## WMoN2 (space group P3m1), O substituting for N (site 4 of 4), 1 in 16
DFT (PBE) results
density of states within about 0.4 eV of the Fermi level: 0.390 states/eV per atom

## orthorhombic Pt4GeSi (space group Cmmm, #65)
DFT (PBE) results
density of states within about 0.4 eV of the Fermi level: 0.281 states/eV per atom

## trigonal In4Se3S (space group P3m1, #156), neutral S-on-Se antisite defect (site 2 of 3), supercell size: 32 atoms, reference: pure elements
PBEsol+D3(BJ) results
remark: doubtful: it includes the strain energy of another functional's geometry
defect formation energy: -0.27 eV

## orthorhombic W4Nb (space group Fmmm, #69)
MACE-MPA-0 (machine-learned potential) results
remark: without LO-TO splitting
top optical phonon: 220 cm⁻¹

## cubic CuSe2 (copper diselenide) (space group Pa-3, #205), S dopant on a Se site, 6.25% S doping
WC results
density of states within about 0.4 eV of the Fermi level: 0.559 states/eV per atom

## L12 Rh3Ti, neutral Ti vacancy, supercell size: 32 atoms
DFT (PBEsol) results
density of states within about 0.4 eV of the Fermi level: 0.968 states/eV per atom

## NbGe2 (space group I4/mmm)
r2SCAN meta-GGA results
remark: doubtful: it includes the strain energy of another functional's geometry
energy of formation: -0.26 eV per atom
experiment: NbGe2 (P6222): formation enthalpy -20.8 kcal/mol (298 K)

## zinc blende beryllium sulfide, (110)-oriented surface, slab thickness = 5.2 Å
HSE06@PBE results
electron affinity: 3.88 eV

## cubic cadmium selenide (space group F-43m, #216), Ag dopant on a Cd site, 1 of 16 replaced
PET-OMat-S+D3(BJ) (machine-learned potential) results
substitution energy: 1.46 eV

## tetragonal FeMnBa2O6 (space group P4/mmm, #123)
DFT (PBEsol) results
lattice constant a: 3.887 Å
lattice constant c: 7.773 Å

## orthorhombic TiZr2N3 (space group Immm, #71)
r2SCAN meta-GGA results
calculated band gap: 0.00 eV

## pyrite-type NiS2 (space group Pa-3), (001) surface, 5.5 Å film
DFT (PBEsol) results
density of states within about 0.2 eV of the Fermi level: 0.504 states/eV per atom

## Bi2Sb2S3Te3, 2D sheet
r2SCAN meta-GGA results
remark: doubtful
ionization potential: 6.25 eV

## cubic SnRbCsI6 (space group F-43m, #216)
DFT-LDA results
remark: doubtful
shear modulus (Hill average): 5.43 GPa
Young's modulus (Hill average): 14.74 GPa
Poisson's ratio (Hill average): 0.356

## tetragonal AgO4I (space group I-42m, #121), (100)-oriented surface, slab thickness = 7.8 Å
PBE+D3 results
ionization potential: 6.41 eV

## cubic CuNiSi (space group F-43m, #216), neutral Cu vacancy, supercell size: 24 atoms, reference: pure elements
r2SCAN meta-GGA results
remark: doubtful: it includes the strain energy of another functional's geometry
defect formation energy: -0.67 eV